isolated slab with 6 metal-atom layers built from bulk ferroelectric Pca21 ZrO2 in the (001) orientation, polar axis c, 1×2 cell, with 2 × (OH⁻ added on the positive face and H⁺ added on the negative face), doped with 2 Gd for Zr and 1 O vacancy per 53 Å² cell, dopants in the outermost cation layer at the polarization's negative face | r2SCAN on r2SCAN+rVV10 geometries (remark: the same calculation in r2SCAN+rVV10 missed its lab check; includes a lasting rearrangement of the host; the doped film is only metastable with the dopants in the middle; includes a rearrangement of a face with the dopants in the middle) | energy change on dopant segregation from the film center (negative if energetically preferred) -0.250 eV per Gd
freestanding HfO2 membrane with (001) faces and 6 cation layers, derived from the antipolar orthorhombic Pbca polymorph, indexed on a 10.0 × 5.2 × 5.0 Å cell, bare, doped with 2 Gd for Hf and 1 O vacancy per 52 Å² cell, dopants in the second cation layer | PBEsol on r2SCAN+rVV10 geometries (remark: the same calculation in r2SCAN+rVV10 missed its lab check; includes a move of the O vacancy to the surface; includes a rearrangement of a face with the dopants in the middle) | energy change on dopant segregation from the film center (negative if energetically preferred) -0.325 eV per Gd